DFT results

crystal & system & theory & result \\
\hline
third transition state in the aqueous cleavage of the Ti-O bond of Ti(OH)2F-OTi(OH)3 (a cluster model of TiO2) by HF with H3O⁺ & 3 further explicit waters, etchant at 1 mol/L, its parts already together, a path on which the metal first binds the new group; at this point: Ti-O breaks & B3LYP-D4/C-PCM & Ti-O distance (bond to the leaving group) 3.264 Å; magnitude of the imaginary frequency 64 cm-1 \\
gaseous Ti(OtBu)2⁺ & doublet, cation of: bis(tert-butoxo)titanium & ωB97X-D3(BJ) & Ti-O distance (center to ligand) 1.734 Å; O-Ti-O angle 127 degrees \\
second intermediate in the aqueous cleavage of the Ti-O bond of Ti(OH)3-OSi(OH)3 (a cluster model of a silicate of Ti) by F⁻ & 3 further explicit waters, etchant at 1 mol/L, a path on which the metal first binds the new group; at this point: with the bond whole and a new group other than water on the metal & B3LYP-D4/C-PCM & Ti-O distance (bond to the leaving group) 2.263 Å; Ti-F distance (new bond) 1.863 Å; angle between the new bond and the bond to the leaving group 165 degrees \\
gaseous TiOF & name: fluorooxotitanium & ωB97X-D3(BJ) & Ti-O distance 1.620 Å; Ti-F distance 1.866 Å; F-Ti-O angle 134 degrees \\
gaseous Ti(O)H⁺ & singlet, cation of: hydridooxotitanium & ωB97X-D3(BJ) & Ti-O distance 1.540 Å; Ti-H distance 1.649 Å; H-Ti-O angle 100 degrees \\
the third intermediate in the aqueous cleavage of the Ti-O bond of Ti(OH)3-OTi(OH)3 (a cluster model of TiO2) by H2PO4⁻ & 3 further explicit waters, etchant at 1 mol/L, a path on which the metal first binds the new group; at this point: with the bond whole and a new group other than water on the metal & B3LYP-D4/C-PCM & Ti-O distance (bond to the leaving group) 2.244 Å \\
first transition state in the aqueous cleavage of the Ti-O bond of Ti(OH)3-OTi(OH)3 (a cluster model of TiO2) by H2O2 (keeping its O-O bond) & 3 further explicit waters, etchant at 1 mol/L, a path on which the metal first binds the new group; at this point: Ti-O forms & B3LYP-D4/C-PCM & Ti-O distance (bond to the leaving group) 1.810 Å; magnitude of the imaginary frequency 76 cm-1; Ti-O distance (forming bond) 3.050 Å; angle between the forming bond and the bond to the leaving group 75 degrees \\
first transition state in the aqueous cleavage of the Ti-O bond of Ti(OH)3-OSi(OH)3 (a cluster model of a silicate of Ti) by HF2⁻ & 3 further explicit waters, etchant at 1 mol/L, a path on which the metal first binds the new group; at this point: Ti-F forms & B3LYP-D4/C-PCM & Ti-O distance (bond to the leaving group) 1.826 Å; magnitude of the imaginary frequency 99 cm-1; Ti-F distance (forming bond) 2.750 Å; angle between the forming bond and the bond to the leaving group 77 degrees \\
intermediate formed during Ti–O scission of the TiO2 model cluster TiF3-OTi(OH)3 by aqueous HF & 3 further explicit waters, etchant at 1 mol/L, a path on which the metal first binds the new group; at this point: with the bond whole and a new group other than water on the metal & B3LYP-D4/C-PCM & Ti-O distance (bond to the leaving group) 1.910 Å \\
TS2 of the aqueous TiF3-OTi(OH)3 + HF + H3O⁺ reaction (Ti–O cleavage, cluster model of TiO2) & 3 further explicit waters, etchant at 1 mol/L, its parts already together, a path on which the metal first binds the new group; at this point: Ti-O breaks & B3LYP-D4/C-PCM & Ti-O distance (bond to the leaving group) 2.990 Å; magnitude of the imaginary frequency 55 cm-1 \\
third transition state of the Ti-O bond rupture mechanism in the wet etching of TiO2 by aqueous H2PO4⁻ (cluster model Ti(OH)3-OTi(OH)3) & 3 further explicit waters, etchant at 1 mol/L, a path on which the metal first binds the new group; at this point: 2 H transfers & B3LYP-D4/C-PCM & Ti-O distance (bond to the leaving group) 2.004 Å; magnitude of the imaginary frequency 881 cm-1 \\
gas-phase reaction Ti(N(CH3)2)4 + Si(OH)(NH2)3 → Ti(OSi(NH2)3)(N(CH3)2)3 + HN(CH3)2 & second reactant: a molecular model of a silanol on nitride; surface modeled: silicon nitride & ωB97X-D3(BJ) & Ti-O distance (new bond in the first product) 1.84 Å; Ti-O Mayer bond order (new bond in the first product) 0.86; Hirshfeld charge on the Ti in the first product 0.54 e; H-N distance (new bond in the second product) 1.01 Å; H-N Mayer bond order (new bond in the second product) 0.98 \\
the second transition state in the aqueous cleavage of the Ti-O bond of Ti(OH)3-OTi(OH)3 (a cluster model of TiO2) by F⁻ & 3 further explicit waters, etchant at 1 mol/L, a path on which the metal first binds the new group; at this point: Ti-O breaks & B3LYP-D4/C-PCM & Ti-O distance (bond to the leaving group) 2.915 Å; magnitude of the imaginary frequency 78 cm-1 \\
gaseous TiOBr & name: bromooxotitanium & ωB97X-D3(BJ) & Ti-O distance 1.605 Å; Ti-Br distance 2.452 Å; Br-Ti-O angle 138 degrees \\
gaseous Ti(OtBu)⁻ & triplet, anion of: (tert-butoxo)titanium & ωB97X-D3(BJ) & Ti-O distance 1.902 Å \\
third intermediate in the aqueous cleavage of the Ti-O bond of Ti(OH)3-OTi(OH)3 (a cluster model of TiO2) by H2O2 (keeping its O-O bond) & 3 further explicit waters, etchant at 1 mol/L, a path on which the metal first binds the new group; at this point: with the bond whole and a new group other than water on the metal & B3LYP-D4/C-PCM & Ti-O distance (bond to the leaving group) 1.951 Å \\
first intermediate in the aqueous cleavage of the Ti-O bond of Ti(OH)2F-OTi(OH)3 (a cluster model of TiO2) by HF with H3O⁺ & 3 further explicit waters, etchant at 1 mol/L, its parts already together, a path on which the metal first binds the new group; at this point: with the bond whole and a new group other than water on the metal & B3LYP-D4/C-PCM & Ti-O distance (bond to the leaving group) 1.765 Å \\
2nd TS of Ti-O scission in TiO2 wet etching (etchant HF, water solvent, cluster model Ti(OH)2F-OTi(OH)3) & 3 further explicit waters, etchant at 1 mol/L, a path on which the metal first binds the new group; at this point: H transfer & B3LYP-D4/C-PCM & Ti-O distance (bond to the leaving group) 2.027 Å; magnitude of the imaginary frequency 731 cm-1 \\
second transition state in the aqueous cleavage of the Ti-O bond of Ti(OH)3-OSi(OH)3 (a cluster model of a silicate of Ti) by HF2⁻ & 3 further explicit waters, etchant at 1 mol/L, a path on which the metal first binds the new group; at this point: Ti-F forms & B3LYP-D4/C-PCM & Ti-O distance (bond to the leaving group) 1.858 Å; magnitude of the imaginary frequency 78 cm-1; Ti-F distance (forming bond) 2.721 Å; angle between the forming bond and the bond to the leaving group 78 degrees \\
gaseous Ti(OMe)4(PH3) & - & PBE0-D3(BJ) & Ti-O distance (centre to ligand) 1.798 Å; Ti-P distance (centre to ligand) 3.742 Å; intrinsic atomic orbital charge on the central Ti 1.50 e; Bader charge on the central Ti 2.32 e \\
gaseous Ti(OEt)2⁻ & doublet, anion of: diethoxotitanium & ωB97X-D3(BJ) & Ti-O distance (center to ligand) 1.849 Å; O-Ti-O angle 178 degrees \\